DFT results

We ran r2SCAN on an added Li atom in a-Ta50Si20N30 (relaxed from the largest voids, mean over sites) (remark: a learned potential made the glass) and found that its Bader charge of Li at the saddle point of the lowest-barrier hop is 0.81 e, its atomic volume of Li from Bader analysis, saddle point of the easiest hop is 2.7 Å^3, its m_Li at the transition state (TS) of the lowest-barrier hop is 0.0 μ_B and its nearest-neighbour distance of Li at the saddle point of the lowest-barrier hop is 1.89 Å.
We ran r2SCAN+rVV10 on lone lithium adatom on suspended monolayer 1H-WS2 with one W and three of its coordinating S atoms missing, cut from the upper surface (where it lands from below) and found that its atoms-in-molecules (AIM) charge on Li is 0.91 e, its Hirshfeld moment on Li is 0.02 μ_B, its N↑ − N↓ is 1 μ_B, its closest Li–S distance is 2.43 Å and its closest Li–W distance is 3.14 Å.
When an added lithium atom in borosilicate glass with B:Si = 4:15 (charge 0, mean over cells) is calculated with r2SCAN (remark: the glass is a bond-switching model; charge or spin leaves the guest in some cells), the Bader charge of Li at the start of migration is 0.92 e, the M_tot (initial state of migration) is 1 μ_B, the d_min(Li–X), X = any atom, migration initial state is 1.90 Å and the strain energy of the amorphous host at the initial state of the hop is 4.03 eV.
When one Li atom on free-standing single-layer 1T-PtSe2 with one Pt atom removed (where it lands from above) is calculated with r2SCAN+rVV10, the atoms-in-molecules (AIM) charge on Li is 0.91 e, the Hirshfeld moment on Li is 0.01 μ_B, the N↑ − N↓ is 1 μ_B and the closest Li–Se distance is 2.50 Å.
We ran r2SCAN on an extra Li atom in densified amorphous SiO2 (charge +1, mean over cells) (remark: the glass is a bond-switching model) and found that its Bader charge on the lithium (Li) atom at the migration transition state is 0.92 e, its total spin moment at the transition state (TS) of the hop is 0 μ_B, its nearest-neighbor distance of Li at the transition state of migration is 1.85 Å and its network deformation energy of the glass in the activated state of the diffusion hop is 0.58 eV.
When Li on Rh's site at the top of the slip by 1/6[11-2] on (111) in Rh [Fm-3m] is calculated with r2SCAN, the Bader charge of Li at the site nearest the fault plane is 0.85 e, the dNN(Li), site closest to fault plane is 2.622 Å, the Bader charge on Li in the bulk-like region far from the fault is 0.85 e, the dNN(Li) far from the fault is 2.67 Å and the relaxation volume at a bulk-like site far from the fault plane is -1.9 Å^3.
We ran r2SCAN on a Li_i center in WC [P-6m2, no. 187] and found that its partial charge on lithium from Bader analysis is 0.74 e, its μ(Li) is 0.0 μ_B, its defect relaxation volume is 5.7 Å^3, its nearest Li–C separation is 1.76 Å and its nearest Li–W separation is 2.26 Å.
We ran r2SCAN on a Li_Al center in CuAl2 [I4/mcm, no. 140] and found that its partial charge on lithium from Bader analysis is 0.85 e, its μ(Li) is 0.0 μ_B, its defect relaxation volume is 0.3 Å^3, its nearest Li–Cu separation is 2.61 Å and its nearest Li–Al separation is 2.83 Å.
When Li migration by the vacancy mechanism in NiAl [Pm-3m] (on Al's site, paired with a vacancy of Al) is calculated with r2SCAN, the QTAIM charge of Li in the ground-state configuration is 0.84 e, the μ(Li) in the lowest-energy state is 0.0 μ_B, the defect-induced volume change upon relaxation, lowest-energy state is -7.5 Å^3, the shortest Li-Ni distance in the lowest-energy state is 2.51 Å and the shortest Li-Al distance in the lowest-energy state is 2.76 Å.
When an added Li atom in a-W2N (relaxed from the largest voids, mean over sites) is calculated with r2SCAN (remark: a learned potential made the glass), the net atomic charge of Li at its resting site from Bader analysis is 0.87 e, the Bader atomic volume of Li in the relaxed resting position is 2.9 Å^3, the magnetic moment of Li at rest (not at a saddle point) is 0.0 μ_B and the relaxed NN distance around Li is 1.97 Å.
We ran r2SCAN on an added Li atom in a-Ga2O3 (charge +1, mean over cells' lowest sites) (remark: a learned potential made the glass) and found that its atoms-in-molecules (AIM) charge on Li is 0.90 e and its N↑ − N↓ is 0 μ_B.
When Li solute atom at an Ru lattice site, coherent TB on (111), in Ru [Fm-3m, no. 225] is calculated with r2SCAN, the Bader charge of Li at the site nearest the fault plane is 0.83 e, the dNN(Li), site closest to fault plane is 2.667 Å, the Bader charge on Li in the bulk-like region far from the fault is 0.84 e, the dNN(Li) far from the fault is 2.712 Å and the relaxation volume at a bulk-like site far from the fault plane is -0.4 Å^3.
When one lithium atom on an unsupported 1T-phase PtS2 monolayer with one sulfur vacancy on the upper side (where it lands from above) is calculated with r2SCAN+rVV10, the atoms-in-molecules (AIM) charge on Li is 0.91 e, the Hirshfeld moment on Li is 0.01 μ_B, the N↑ − N↓ is 1 μ_B, the closest Li–S distance is 2.57 Å and the closest Li–Pt distance is 2.69 Å.
We ran r2SCAN on an extra Li atom in amorphous TiO2 (charge +1, mean over cells) (remark: a learned potential made the glass) and found that its Bader charge of Li at the start of migration is 0.92 e, its M_tot (initial state of migration) is 0 μ_B, its d_min(Li–X), X = any atom, migration initial state is 2.00 Å and its strain energy of the amorphous host at the initial state of the hop is 0.43 eV.
When an added Li atom in a-Al2SiO5 (charge +1, mean over cells' lowest sites) is calculated with r2SCAN (remark: a learned potential made the glass), the atoms-in-molecules (AIM) charge on Li is 0.92 e and the N↑ − N↓ is 0 μ_B.
When an added Li atom in a-Zn2SiO4 (charge +1, mean over cells) is calculated with r2SCAN (remark: a learned potential made the glass), the Bader charge on the lithium (Li) atom at the migration transition state is 0.91 e, the total spin moment at the transition state (TS) of the hop is 0 μ_B, the nearest-neighbor distance of Li at the transition state of migration is 1.90 Å and the network deformation energy of the glass in the activated state of the diffusion hop is 1.50 eV.
We ran r2SCAN on cleavage through a sheet of interstitial Li in the (10-10) plane of AlN [P63mc] (wurtzite structure, 1.62 Li per nm² or 1 per 4 primitive cells of the plane, neutral cell, cut between atomic planes 1.79 Å apart, with Al and N outermost on both sides, with Li on the relaxed surface after cleaving) and found that its partial charge on lithium from Bader analysis is 0.88 e, its nearest Li–N separation is 2.091 Å, its vertical position of Li with respect to the outermost host atom (positive outward) is 1.46 Å and its μ(Li) is 0.01 μ_B.
When lone lithium adatom on suspended monolayer 1H-WSe2 with one W and three of its coordinating Se atoms missing, cut from the upper surface (where it lands from below) is calculated with r2SCAN+rVV10, the atoms-in-molecules (AIM) charge on Li is 0.90 e, the Hirshfeld moment on Li is 0.01 μ_B, the N↑ − N↓ is 1 μ_B, the closest Li–Se distance is 2.53 Å and the closest Li–W distance is 2.95 Å.
We ran r2SCAN on an extra Li atom in amorphous Ta3N5 (charge +1, mean over cells' lowest sites) (remark: a learned potential made the glass) and found that its atoms-in-molecules (AIM) charge on Li is 0.90 e and its N↑ − N↓ is 0 μ_B.
When Li on Zn's site at the coherent twin boundary on (111) in ZnTe [F-43m] (a rotation twin, charge -1) is calculated with r2SCAN, the Bader charge of Li at the site nearest the fault plane is 0.86 e, the dNN(Li), site closest to fault plane is 2.679 Å, the Bader charge on Li in the bulk-like region far from the fault is 0.86 e and the dNN(Li) far from the fault is 2.675 Å.
When Li migration by the vacancy mechanism in W [Im-3m] (on W's site, paired with a vacancy of W) is calculated with r2SCAN, the q_Bader(Li) at the transition state is 0.83 e, the magnetic moment of Li at the transition state is 0.0 μ_B, the saddle-point relaxation volume is -6.2 Å^3 and the shortest Li-W interatomic distance at the saddle point is 2.70 Å.
When Li migration by the vacancy mechanism in MoSi2 [I4/mmm] (on Si's site, paired with a vacancy of Si) is calculated with r2SCAN, the q_Bader(Li) at the transition state is 0.82 e, the magnetic moment of Li at the transition state is 0.0 μ_B, the saddle-point relaxation volume is 0.9 Å^3, the shortest Li-Si interatomic distance at the saddle point is 2.38 Å and the shortest Li-Mo interatomic distance at the saddle point is 2.62 Å.
When Li diffusing interstitially in TiTaN2 [I41/amd, no. 141] (an ordered alloy) is calculated with r2SCAN, the QTAIM charge of Li in the ground-state configuration is 0.79 e, the μ(Li) in the lowest-energy state is 0.0 μ_B, the defect-induced volume change upon relaxation, lowest-energy state is 9.9 Å^3, the shortest Li-N distance in the lowest-energy state is 1.79 Å, the shortest Li-Ti distance in the lowest-energy state is 2.14 Å and the shortest Li-Ta distance in the lowest-energy state is 2.24 Å.
When an added Li atom in a-TaN (relaxed from the largest voids, mean over sites) is calculated with r2SCAN (remark: a learned potential made the glass), the net atomic charge of Li at its resting site from Bader analysis is 0.86 e, the Bader atomic volume of Li in the relaxed resting position is 3.0 Å^3, the magnetic moment of Li at rest (not at a saddle point) is 0.0 μ_B and the relaxed NN distance around Li is 1.99 Å.